DFT results

wurtzite AlN co-doped with Mg (8.33% of cation sites) and Hf (8.33% of cation sites), (0001) film, -2% biaxial strain, one Al₄₀Mg₄Hf₄N₄₈ SQS, single-domain | r2SCAN+rVV10 (remark: not checked against measurements) | piezoelectric constant e33: 1.48 C/m² | piezoelectric constant e31: -0.76 C/m² | piezoelectric constant e15: -0.46 C/m² | piezoelectric constant e31,f of a clamped film: -1.25 C/m²